Computed values

Crystal	Symmetry	Case	Theory	Remark	Result
Mo2AsS2	P21/m	-	MS-PBEl	-	density of electronic states g(E) within roughly 0.2 eV on either side of the Fermi level 0.337 states/eV per atom
VCl3	R-3, No. 148	two-dimensional crystal, 2L	vdW-DF2	-	density of electronic states g(E) within roughly 0.2 eV on either side of the Fermi level 0.970 states/eV per atom; degree of spin polarisation around EF 100 %; largest atomic spin magnetic moment 1.881 μB
TiVMoCo	P4mm	(110) surface, 4.3 Å film	GGA-PBEsol	-	density of electronic states g(E) within roughly 0.2 eV on either side of the Fermi level 1.218 states/eV per atom
Y4RuCu3	-	(110) slab, approx. thickness 7 Å, Ni instead of the outermost Cu	HSE06 hybrid DFT	-	density of electronic states g(E) within roughly 0.2 eV on either side of the Fermi level 0.639 states/eV per atom
Ba2SnBi2	Immm, No. 71	-	GGA-PBEsol	-	density of electronic states g(E) within roughly 0.2 eV on either side of the Fermi level 0.517 states/eV per atom; GH 16.41 GPa; Young's modulus (Voigt–Reuss–Hill average) 42.70 GPa; Hill-averaged Poisson ratio 0.301; longitudinal acoustic velocity (polycrystalline average) 2.800 km s⁻¹; polycrystalline transverse sound velocity 1.495 km s⁻¹
YRhAu2	I-4m2, No. 119	(100) surface, 12.5 Å thin film	r2SCAN meta-GGA	-	density of electronic states g(E) within roughly 0.2 eV on either side of the Fermi level 0.393 states/eV per atom
Ti3Ga	-	(111) slab, thickness t ≈ 9 Å	r2SCAN meta-GGA	-	density of electronic states g(E) within roughly 0.2 eV on either side of the Fermi level 1.331 states/eV per atom
ZrTiZnGa	I-4m2	(100) surface, 8.3 Å film	DFT-LDA	-	density of electronic states g(E) within roughly 0.2 eV on either side of the Fermi level 1.065 states/eV per atom
Zr2Ta3Ir	P63/mmc, No. 194	(10-10) surface, 4.8 Å thin film	HSE06 hybrid DFT	-	density of electronic states g(E) within roughly 0.2 eV on either side of the Fermi level 0.901 states/eV per atom
Zr2Sb	I4/mmm	(100) surface, 8.2 Å film	GGA-PBEsol	-	density of electronic states g(E) within roughly 0.2 eV on either side of the Fermi level 1.100 states/eV per atom
FeRh2Pt	I-4m2, No. 119	(100) surface, 3.8 Å thin film	vdW-DF-C09	-	density of electronic states g(E) within roughly 0.2 eV on either side of the Fermi level 1.606 states/eV per atom; degree of spin polarisation around EF 0.01 %; largest atomic spin magnetic moment 3.215 μB
B2 ScPt	Pm-3m, No. 221	(110) surface, 6.9 Å thin film	rev-vdW-DF2	-	density of electronic states g(E) within roughly 0.2 eV on either side of the Fermi level 0.676 states/eV per atom
CoCu2Al	R3m	(11-20) surface, 6.5 Å film	HSE06 hybrid DFT	-	density of electronic states g(E) within roughly 0.2 eV on either side of the Fermi level 0.226 states/eV per atom; degree of spin polarisation around EF -9.13 %; largest atomic spin magnetic moment 1.981 μB
Zr2AlN	R-3m, No. 166	(11-20) surface, 6.4 Å thin film	r2SCAN+rVV10	-	density of electronic states g(E) within roughly 0.2 eV on either side of the Fermi level 0.552 states/eV per atom
ZrNbMn2	Fm-3m	-	DFT-LDA	-	density of electronic states g(E) within roughly 0.2 eV on either side of the Fermi level 0.927 states/eV per atom; mean Fermi velocity ⟨vF⟩ 3.552 10⁵ m/s; degree of spin polarisation around EF -8.13 %; largest atomic spin magnetic moment 0.159 μB
Sc3Rh2Pt	P4/mmm, No. 123	-	HLE17	doubtful	density of electronic states g(E) within roughly 0.2 eV on either side of the Fermi level 0.544 states/eV per atom
Co4PdNi	P-6m2, No. 187	(11-20) surface, 6.3 Å thin film	r2SCAN meta-GGA	-	density of electronic states g(E) within roughly 0.2 eV on either side of the Fermi level 0.759 states/eV per atom; degree of spin polarisation around EF -63.21 %; largest atomic spin magnetic moment 2.161 μB
L12 VRh3	-	(311) surface, 4.5 Å thin film	r2SCAN+D3(BJ)	-	density of electronic states g(E) within roughly 0.2 eV on either side of the Fermi level 0.768 states/eV per atom
ZrPo	P63/mmc, No. 194	(10-10) surface, 13.0 Å thin film	r2SCAN meta-GGA	-	density of electronic states g(E) within roughly 0.2 eV on either side of the Fermi level 0.329 states/eV per atom
Y2Hf2N3	C2/m, No. 12	(010) surface, 8.4 Å thin film	HISS	-	density of electronic states g(E) within roughly 0.2 eV on either side of the Fermi level 0.383 states/eV per atom
TaW2Mo2	R-3m, No. 166	(0001) surface, 9.1 Å thin film	r2SCAN+SOC	-	density of electronic states g(E) within roughly 0.2 eV on either side of the Fermi level 0.769 states/eV per atom
Sc2Rh6B	Fm-3m, No. 225	(111) surface, 4.6 Å thin film	r2SCAN meta-GGA	-	density of electronic states g(E) within roughly 0.2 eV on either side of the Fermi level 1.011 states/eV per atom
CaZn3Al	I4mm	(100) surface, 8.3 Å film	GGA-PBEsol	-	density of electronic states g(E) within roughly 0.2 eV on either side of the Fermi level 0.485 states/eV per atom
LaAu2ZnGa2	P-3m1, No. 164	(11-20) surface, 8.7 Å thin film	LDA (VWN)	-	density of electronic states g(E) within roughly 0.2 eV on either side of the Fermi level 0.668 states/eV per atom